With ωB97X-D3(BJ), we obtain for gaseous RuCl3(OH)⁺ (doublet, cation of: trichloro(hydroxo)ruthenium) a shortest Ru-Cl distance (center to ligand) of 2.113 Å, a longest Ru-Cl distance (center to ligand) of 2.141 Å, a Ru-O distance of 1.785 Å, a smallest Cl-Ru-Cl angle of 103 degrees, a largest Cl-Ru-Cl angle of 121 degrees and a smallest Cl-Ru-O angle of 100 degrees.